First-principles data

With HSE06, we obtain for rhodium incorporated on the silicon sublattice in 4H-SiC (4H polytype, charge -1, spin 1, on the hexagonal site of Si, about Cs symmetry, nucleus: C with 4 Si at 1.88 to 1.90 Å, 4.76 Å from the atom with the most spin) (remark: the ground state is unsure) an isotropic HFCC for ¹³C of 8.87 MHz, a dipolar ¹³C hyperfine coupling constant T (A∥ = a_iso + 2T) of 0.98 MHz, a ∫(ρ↑ − ρ↓) dV over the atom's Voronoi cell of 0.020 electrons, a s-projected spin magnetization within the atom's PAW sphere of 0.003 electrons and a p contribution to the site's PAW-sphere spin magnetisation of 0.010 electrons.
Calculations on the complex formed by a nitrogen substitutional and a tin substitutional in diamond (C) (charge 0, spin 1/2, about Cs symmetry, nucleus: C with 4 C at 1.53 to 1.55 Å, 2.35 Å from the atom with the most spin) with PBEsol on HSE06 geometries yield an isotropic HFCC for ¹³C of 13.8 MHz, a dipolar ¹³C hyperfine coupling constant T (A∥ = a_iso + 2T) of 1.30 MHz and a ∫(ρ↑ − ρ↓) dV over the atom's Voronoi cell of 0.013 electrons.
Calculations on the complex formed by carbon incorporated on the oxygen sublattice and tin incorporated on the indium sublattice in bixbyite In2O3 (charge 0, spin 1/2, on the In site with 6 O at a mean 2.18 Å, about C1 symmetry, nucleus: C with 1 Sn at 2.12 Å and 3 In at 2.15 to 2.40 Å, part of the defect and with the most spin) with PBEsol on HSE06 geometries yield an isotropic HFCC for ¹³C of 58.9 MHz, a dipolar ¹³C hyperfine coupling constant T (A∥ = a_iso + 2T) of 51.5 MHz and a ∫(ρ↑ − ρ↓) dV over the atom's Voronoi cell of 0.639 electrons.
With r2SCAN on HSE06 geometries, we obtain for the complex formed by carbon incorporated on the oxygen sublattice and tantalum incorporated on the zirconium sublattice in monoclinic ZrO2 (charge 0, spin 1/2, on the O site with 4 Zr at a mean 2.21 Å, about C1 symmetry, nucleus: C with 1 Ta at 2.04 Å and 3 Zr at 2.25 to 2.35 Å, part of the defect and with the most spin) (remark: this charge is never the stable one; in a test radical the isotropic part was over 25% off the all-electron value) an isotropic HFCC for ¹³C of 80.6 MHz and a dipolar ¹³C hyperfine coupling constant T (A∥ = a_iso + 2T) of 58.7 MHz.
Calculations on C on O's site next to interstitial Li in beta-Ga2O3 (space group C2/m) (charge 0, spin 1/2, on the O site with 4 Ga at a mean 2.01 Å, about C1 symmetry, nucleus: C with 4 Ga at 1.92 to 2.23 Å and 1 Li at 2.17 Å, part of the defect and with the most spin) with DD-PBE0 on HSE06 geometries (remark: this charge is never the stable one) yield an isotropic HFCC for ¹³C of 44.0 MHz, a dipolar ¹³C hyperfine coupling constant T (A∥ = a_iso + 2T) of 59.4 MHz and a ∫(ρ↑ − ρ↓) dV over the atom's Voronoi cell of 0.682 electrons.